Calculated properties

Calculations on monoclinic Co₃O₈Rb₈ (C2/m) with r²SCAN+U yield a nearest neighbours (Co–O) of 1.71 Å and a nearest neighbours (Rb–O) of 2.78 Å. With DFT-r2SCAN, we obtain for monoclinic Pt₃Y₂ (C2/m) a bulk modulus of 132 GPa. With DFT-r2SCAN, we obtain for Li2TlBi (Fm-3m) a distance to the next valence band of 0.76 eV. Calculations on YCu4Ga (F-43m) with DFT-r2SCAN yield a formation energy of -0.28 eV/atom. With DFT-r2SCAN, we obtain for Mg2Pd3Au3 (Pmmm) a unscreened plasma energy of free electrons of 5.45 eV, a least unscreened plasma energy over polarisations of 4.94 eV, a plasmonic quality −ε1/ε2 at 633 nm of 0.48, a sunlight absorbed by an opaque piece of 36 %, a daylight through a 10 nm film of 24 % and a width of hyperbolic range of 0.00 eV. With DFT-r2SCAN, we obtain for tetragonal AlCaGa₂Zn (I4̄m2) a field gradient Vzz (Ca) of 0.95 ×10²¹ V/m², a field gradient's asymmetry (Ca) of 0.00, a quadrupole coupling size (Ca) of 0.935 MHz, a highest NQR line (Ca) of 0.200 MHz, a field gradient Vzz (Zn) of -2.61 ×10²¹ V/m² and a field gradient's asymmetry (Zn) of 0.00. Calculations on monoclinic BiCoZr₂ (P2₁/m) with DFT-r2SCAN yield a resistivity times mean free path along worst axis of 42.8 ×10⁻¹⁶ Ω m². With r²SCAN+rVV10, we obtain for rhombohedral HoKS₂ (R3̄m) (remark: 4f levels left out) a gap slope with pressure of -45.8 meV/GPa, a calculated gap slope with log volume of 2.32 eV, a calculated least direct gap slope with log volume of 2.32 eV and a hydrostatic bulk modulus of 50.7 GPa.